| Compound | Symmetry | Case | Method | Calculated band gap [eV] | experiment |
|---|---|---|---|---|---|
| ordered Sn$_{0.5}$Ge$_{0.5}$Si$_2$N$_4$ | #82 | - | HSE06 | 4.26 | - |
| Ni$_2$Co$_4$Al$_3$ | #164 | - | PBEsol | 0.00 | - |
| Ni$_2$Ge | #189 | +2% biaxial strain in the (0001) plane | TPSS | 0.00 | - |
| Ca$_4$ZnTe$_5$ | #166 | - | mBJ | 1.71 | - |
| SnGe$_{11}$ | #21 | -1% biaxial strain in the (010) plane | HSE06 | 0.50 | - |
| HfV$_2$N$_2$ | #71 | on the lattice of HfTi2N2 | HSE06 | 0.00 | - |
| AgAlGeSe4 | I-4 | - | HSE06 | 2.42 | AgAlGeSe4 (phase not stated): band gap 2.02 eV |
| ordered Cd$_{0.75}$Zn$_{0.25}$Se$_{0.25}$Te$_{0.75}$ | #156 | - | LDA | 0.28 | - |